First-principles data

crystal; symmetry; system; theory; remark; result
Ni2Al3; P-3m1; O bound to the Ni vacancy, O coordination: 4 Al, incl. E_f(V_Ni) vs. elemental Ni, O source: O2 gas; RPBE on rescaled r2SCAN geometries; not checked against measurements; "solution energy E_sol excluding zero-point energy -1.08 eV; dissolution energy with r2SCAN zero-point correction -1.06 eV"
SiO2 (amorphous, ordinary density, from bond switching); -; one Ar atom, most stable site in a single supercell, center 2.89 Å from the nearest unperturbed host atom, shortest guest–host distance d(Ar–O) = 2.98 Å; rev-vdW-DF2 on r2SCAN+rVV10 geometries; "not checked against measurements; the glass is a bond-switching model"; solution energy (relative to the free gas, negative if bound) -0.11 eV
RuAl; Pm-3m; Ag_Ru; DFT-r2SCAN; not checked against measurements; solution energy of Ag relative to bulk Ag and bulk Ru 0.58 eV
NiAl; Pm-3m; S_i, most stable position, S coordination: 4 Ni + 2 Al, S precursor: H2S, by-product: H2; DFT-r2SCAN; not checked against measurements; "solution energy E_sol excluding zero-point energy 4.46 eV; heat of solution with zero-point correction 4.39 eV"
V2N; P-31m; W on V's site, rich limits set by the pure elements or spontaneous vacancies, ignoring other compounds; optB86b-vdW on r2SCAN geometries; not checked against measurements; "solution energy of W under V-rich conditions, relative to bulk W 1.27 eV; solution energy of W under N-rich conditions, relative to bulk W -0.37 eV"
Ga atom inserted into amorphous Si2N2O; -; q = +1 e, Fermi level in mid-gap, arithmetic mean over the global-minimum sites of the cells; r2SCAN+rVV10 on r2SCAN geometries; "not checked against measurements; a learned potential made the glass; the guest binds to a flaw of the glass in some cells"; "E_sol (ref. bulk Ga) 0.94 eV; solution energy relative to an isolated Ga atom -2.09 eV"
a-SiOₓ, x = 1.5, with a single Cu interstitial; -; q = +1 e, Fermi level in mid-gap, arithmetic mean over the global-minimum sites of the cells; DFT-r2SCAN; "not checked against measurements; the glass is a bond-switching model; the glass settled further in some cells"; "E_sol (ref. bulk Cu) 2.40 eV; solution energy relative to an isolated Cu atom -1.49 eV"
an extra Al atom in amorphous MgSiO3; -; charge 0, mean over cells' lowest sites; DFT-r2SCAN; "not checked against measurements; a learned potential made the glass; charge or spin leaves the guest in some cells; the glass settled further in some cells"; "E_sol (ref. bulk Al) 0.84 eV; solution energy relative to an isolated Al atom -2.75 eV"
Nb2N; P-31m; Mo_Nb, Δμi ≤ 0 and vacancy E_f ≥ 0 as the only bounds on the rich limits, no limits from other compounds; RPBE on r2SCAN geometries; not checked against measurements; "solution energy of Mo under Nb-rich conditions, relative to bulk Mo 0.99 eV; solution energy of Mo under N-rich conditions, relative to bulk Mo -0.23 eV"
glassy ZrO2; -; one Ne atom, most stable site in a single supercell, center 2.37 Å from the nearest unperturbed host atom, shortest guest–host distance d(Ne–O) = 2.44 Å; rev-vdW-DF2 on r2SCAN+rVV10 geometries; "not checked against measurements; a learned potential made the glass"; solution energy (relative to the free gas, negative if bound) 0.40 eV
amorphous Si-O-C network in which 9% of the atoms are C and none are H (model stoichiometry Si42C10O64); -; one NH3 molecule, most stable site in a single supercell, center 2.38 Å from the nearest unperturbed host atom, shortest guest–host distance d(N–Si) = 1.97 Å; r2SCAN on r2SCAN+rVV10 geometries; "not checked against measurements; the glass is a bond-switching model; for the intact gas, which may also react with the glass"; solution energy (relative to the free gas, negative if bound) -1.08 eV
borophosphosilicate glass (Si28B6P4O75, B:P:Si = 3:2:14); -; one HCl molecule, most stable site in a single supercell, center 2.9 Å from the nearest unperturbed host atom, shortest guest–host distance d(H–O) = 1.61 Å; PBE0-D3(BJ) on r2SCAN+rVV10 geometries; "not checked against measurements; the glass is a bond-switching model; for the intact gas, which may also react with the glass"; solution energy (relative to the free gas, negative if bound) -0.51 eV
glassy Ta2O5; -; one N2 molecule, most stable site in a single supercell, center 2.55 Å from the nearest unperturbed host atom, shortest guest–host distance d(N–Ta) = 2.50 Å; rev-vdW-DF2 on r2SCAN+rVV10 geometries; "not checked against measurements; a learned potential made the glass"; solution energy (relative to the free gas, negative if bound) 0.24 eV
Ti2N; P42/mnm; Au_i; optB86b-vdW on r2SCAN geometries; not checked against measurements; dissolution energy of Au, referenced to bulk Au 4.60 eV
TaN; P-6m2; Al_Ta, Δμi ≤ 0 and vacancy E_f ≥ 0 as the only bounds on the rich limits, no limits from other compounds; PBEsol on r2SCAN geometries; not checked against measurements; "solution energy of Al under Ta-rich conditions, relative to bulk Al 2.50 eV; solution energy of Al under N-rich conditions, relative to bulk Al -0.17 eV"
WC; P-6m2; Mg_W, Δμi ≤ 0 and vacancy E_f ≥ 0 as the only bounds on the rich limits, no limits from other compounds; RPBE on r2SCAN geometries; "not checked against measurements; may not be converged with the cell's size"; "solution energy of Mg under W-rich conditions, relative to bulk Mg 3.94 eV; solution energy of Mg under C-rich conditions, relative to bulk Mg 3.54 eV"